First-principles data

Q: What does rev-vdW-DF2 give for the reaction CuI* → Cu* + I* on Cu(111) (remark: this method puts whole depositions too far uphill)?
A: The energy of reaction with all species adsorbed separately is 0.04 eV.

Q: What does transition-state theory on r2SCAN+rVV10 give for an isolated Cu adatom on Mo(110) with 25% Zn in the top layer (remark: not checked against measurements; the added element's arrangement is assumed; the prefactor is assumed, and may be tenfold off)?
A: The exchange rate per path with a surface atom at 25 °C is 0.021 s⁻¹, the exchange rate per path with a surface atom at 100 °C is 13 s⁻¹, the exchange rate per path with a surface atom at 250 °C is 21000 s⁻¹ and the exchange rate per path with a surface atom at 400 °C is 1.3e+06 s⁻¹.

Task: estimate the LAK with a full core hole on r2SCAN geometries result for an O atom (neighbours In at 2.05 Å (which has 5 O), In at 2.11 Å (5 O), In at 2.14 Å (4 O); 3.02 Å from the defect) at an O vacancy (charge 0; the missing O was bonded to 1 In and 2 Ga; nearest metals In at 1.6 Å, Ga at 1.7 Å, Ga at 2.9 Å, In at 3.1 Å and Zn at 3.4 Å) in amorphous In-Ga-Zn oxide (In:Ga:Zn = 1:2:1) (1 eV broadening, energy scale calibrated to ZnO's measured peak) (remark: not checked against measurements; a learned potential made the glass; includes a lasting rearrangement of the glass).
Answer: maximum cross-section σ_max of the 1st of 4 O K-edge absorption peaks 1.08 Mb, O K-edge XAS peak cross-section (peak 2 of 4) 0.55 Mb, oxygen K-edge X-ray absorption cross section at peak 3 of 4 0.69 Mb and cross section at the 4th of 4 maxima in the O K-edge XANES 0.67 Mb

Task: estimate the r2SCAN+rVV10 result for the etch step (*Si)SiF3 → *SiF + SiF2(g) (SiF2 leaving; once the site has reacted with 2 F2; Ge in place of one of the site's Si neighbours) on mono-F-terminated Si(100)-(2×1) (one F bonded to each dimer atom) (surface area of 1.18 nm² per cell) (remark: this method missed its lab check on desorption).
Answer: ΔE_r for forming the separated products 2.70 eV and desorption energy (E_des) of the gas-phase product 0.44 eV

Q: What does HSE06 on r2SCAN geometries give for 4H-SiC (P63mc) doped with 7.6×10²⁰ cm⁻³ Sn (1.56% of the Si sublattice) (r2SCAN cell dimensions of the dopant-free crystal, periodic neutral dopants, h site 4-fold coordinated by C, local point group 3m, spin-orbit effects excluded) (remark: not checked against measurements; another form is close in energy, and other methods may prefer it)?
A: The conduction band velocity renormalization v/v_undoped at the nominal Fermi level for one electron per dopant (corrected for Brillouin-zone folding) is 1, the spectral weight of the unfolded conduction band at the hypothetical E_F for n = N_dopant is 98 %, the Sn contribution to the conduction band at the energy reached by filling it with one electron per dopant is 1.6 % and the projected weight of the undoped conduction band on the atom to be replaced, at the level one electron per dopant would reach is 1.1 %.

Task: estimate the DD-PBE0 on HSE06 geometries result for an interstitial H atom paired with C replacing Si in low quartz (SiO₂) (q = 0, S = 1/2, approximately C1 symmetry) (remark: this charge is never the stable one).
Answer: summed spin population Σρ(C) 0.69 electrons, summed spin population Σρ(H) 0.00 electrons, summed spin population Σρ(O) 0.28 electrons and summed spin population Σρ(Si) 0.02 electrons

Task: estimate the r2SCAN result for the W/Ta₂N/W sandwich with bcc (110) leads and ~10 Å of melt-quenched Ta₂N (lowest-energy of 3 small samples, layers listed bottom to top, close-packed rows parallel) (remark: a learned potential made the glass; the film is partly ordered).
Answer: net Bader charge of the lower W normalized to interface area 0.9 e/nm², net Bader charge of the Ta₂N normalised by interface area -0.9 e/nm² and net sheet charge density of the upper W (Bader partitioning) 0.1 e/nm²

Q: What does rev-vdW-DF2 give for CH adsorbed on F-precovered Ru(0001) with 7.9 F atoms per nm² (in-plane cell area 1.02 nm²)?
A: The q_Bader(ads) is -0.36 e, the ΔWF on adsorption is -0.18 eV and the harmonic ν_max of the adsorbate is 2955 cm^-1.

Task: estimate the harmonic transition-state theory on RPBE//rev-vdW-DF2 result for the reaction of Ir(acac)2* with O* to form Ir(CH₃C(O)CC(CH₃)O)(acac)* and OH* on the Ir(111) surface (acac: acetylacetonate) (remark: the barrier may be too low, as DFT didn't follow the whole path).
Answer: log10 of the forward rate coefficient in s⁻¹ per surface site at 200 °C, for unit coverages of the reactants -6.3, log10 of the forward rate coefficient in s⁻¹ per surface site at 300 °C, for unit coverages of the reactants -3.1, log10 of the forward rate coefficient in s⁻¹ per surface site at 400 °C, for unit coverages of the reactants -0.9 and base-10 logarithm of the per-site reverse rate constant in s⁻¹ at 300 °C and unit coverages -6.3

Task: estimate the LAK on r2SCAN geometries result for an O atom (bonded to 2 In and 1 Ga; to 3 In and 1 Ga without the defect; 2.19 Å from the defect) at interstitial H (charge -1; as a hydroxyl; nearest metals Ga at 2.4 Å, In at 2.6 Å, In at 2.6 Å, Ga at 2.8 Å and In at 2.9 Å) in amorphous In-Ga oxide (In:Ga = 2:1) (remark: such values missed their lab check; a learned potential made the glass; metals trap two of the electrons, and in HSE06 such forms are almost never as stable as charge +1).
Answer: ¹⁷O quadrupole coupling constant (C_Q) 4.02 MHz

Q: What does rev-vdW-DF2//r2SCAN+rVV10 give for H₂S adsorbed on H-terminated Ge(111), with one H on each top Ge atom (molecularly adsorbed at 0.80 per nm²) (remark: not checked against measurements)?
A: The adsorption energy E_ads (negative = exothermic) is -0.12 eV.

Q: What does r2SCAN give for an interstitial H atom paired with Mg replacing Ga in alpha-GaN (charge 0, Cs symmetry, local vibrational mode: the 4th highest of 4, mostly of atoms other than the defect's H, in a phonon gap) (remark: its lab check passed, but had no case like this)?
A: The harmonic frequency ω is 428 cm^-1, the wavenumber ν̃ in the harmonic approximation for ²H on the defect's H site is 418 cm^-1 and the ν̃_harm (¹⁴N → ¹⁵N at an N 1.03 Å from the defect H) is 418 cm^-1.

Task: estimate the HSE06 on r2SCAN geometries result for a Zn atom (neighbours O at 1.94, 2.08 and 2.10 Å; H at 1.60 Å; nearest metal In at 2.88 Å; 1.6 Å from the defect) at interstitial H (charge -1; as H on metal; nearest metals Zn at 1.6 Å, In at 2.0 Å, Zn at 2.5 Å, Zn at 2.5 Å and Ga at 3.0 Å) in glassy InGaZnO₄ (remark: such values missed their lab check; a learned potential made the glass; usually not the lowest form at this charge; the sign means little, as η is near 1).
Answer: ⁶⁷Zn quadrupole coupling constant (C_Q) -36.5 MHz and η_Q 0.95

Q: What does r2SCAN give for an O atom (bonded to 2 In and 1 Ga; 2.62 Å from the defect) at interstitial H (charge -1; as H on metal; nearest metals In at 1.8 Å, In at 2.0 Å, In at 2.4 Å, In at 3.2 Å and In at 3.6 Å) in amorphous mixed oxide of indium, gallium and zinc in the atomic proportions 4:1:1 (remark: not checked against measurements; a learned potential made the glass; the structure isn't a minimum in HSE06; usually not the lowest form at this charge; includes a lasting rearrangement of the glass; without the cell's charged background, about 0.2 eV higher per unit of positive charge; with the core hole its sign may differ)?
A: The initial-state chemical shift of the O 1s binding energy from its mean in the defect-free film is 0.17 eV and the O 1s binding energy shift in the initial-state approximation, relative to the same atom without the defect is -0.24 eV.

Q: What does LAK on r2SCAN geometries give for an O atom (neighbours Ga at 1.85 Å (which has 4 O), Ga at 1.88 Å (4 O), In at 2.09 Å (5 O); 2.36 Å from the defect) at interstitial H (charge 0; as H on metal; nearest metals Ga at 2.0 Å, Ga at 2.7 Å, Ga at 2.8 Å, Ga at 3.0 Å and Ga at 3.1 Å) in a-InGaO (In:Ga = 1:2) (remark: a learned potential made the glass; this form is never the stable one in HSE06)?
A: The Fermi contact coupling A_iso of ¹⁷O is -41.1 MHz, the principal ¹⁷O hyperfine coupling constant of smallest magnitude is -32.4 MHz, the ¹⁷O HFC tensor principal value of intermediate magnitude is -32.9 MHz and the largest-magnitude principal value of the ¹⁷O hyperfine tensor is -58.1 MHz.

Task: estimate the DD-PBE0 on HSE06 geometries result for a vacancy of O in HfO2 (space group Pca21) (charge +1, spin 1/2, on the O site with 3 Hf at a mean 2.10 Å, about C1 symmetry, nucleus: O with 3 Hf at 2.01 to 2.19 Å, 3.73 Å from the atom with the most spin) (remark: the electron may be partly the host's own).
Answer: isotropic ¹⁷O hyperfine constant A_iso -8.22 MHz, anisotropic ¹⁷O hyperfine coupling constant b (A∥ = a + 2b) -2.24 MHz, nuclear quadrupole coupling constant of ¹⁷O 1.81 MHz and N↑ − N↓ in the atom's Voronoi cell 0.038 electrons